Calculated properties

| formula | symmetry | functional | remark | result |
|---|---|---|---|---|
| scandium tungsten oxide (ScWO4) | Cmmm | r²SCAN+U | with a gain too small to trust | canting angle from collinear alignment of the spin spiral's closest spins that rotate relative to each other 33 degrees |
| gadolinium gallium oxide (GdGaO3) | Pnma | r2SCAN | - | canting angle from collinear alignment of the spin spiral's closest spins that rotate relative to each other 0.00 degrees; spin rotation per unit length along the spiral propagation direction 0 ° per nm |